Computed values

When elpasolite Rb2NaAlF6 in #225 is calculated with r²SCAN, the average volume per atom is 14.1 Å^3/atom.
We ran GGA-PBEsol on Y3Si in #221 and found that its average volume per atom is 24.1 Å^3/atom.